Computed values

Crystal  System  Method  Remark  Result
interstitial O near the interface of amorphous SiO2 on amorphous InGaZnO4 (model 2)  4.0 Å into the amorphous InGaZnO4 from interface 2, bonded to 2 In + 1 Zn at charge +2, bonded to 2 In + 1 Zn at charge -2  HSE06  one site in one model; the glass itself may hold the carrier; the defect moves or rebonds away from this site; this method missed its lab check; includes rebonding  energy of the vertical +2 → +1 charge transition level measured from the valence band edge of amorphous InGaZnO4 1.85 eV; lattice relaxation energy following the vertical +2 → +1 transition 1.42 eV; mass-weighted displacement ΔQ between charge states +2 and +1 5.1 amu^½ Å
extra O atom at an interstitial site near the amorphous Al2O3/amorphous InGaZnO4 interface  1.5 Å into the amorphous InGaZnO4 from interface 2, bonded to 1 In + 2 O at charge +2, bonded to 1 Al + 1 Ga + 1 In + 1 Zn at charge -2  HSE06  one site in one model; a metastable level; this method missed its lab check; includes rebonding  energy of the vertical +1 → 0 charge transition level measured from the valence band edge of amorphous InGaZnO4 3.29 eV; lattice relaxation energy following the vertical +1 → 0 transition 1.68 eV; energy of the vertical 0 → +1 charge transition level measured from the valence band edge of amorphous InGaZnO4 0.23 eV; lattice relaxation energy following the vertical 0 → +1 transition 1.37 eV; mass-weighted displacement ΔQ between charge states +1 and 0 8.4 amu^½ Å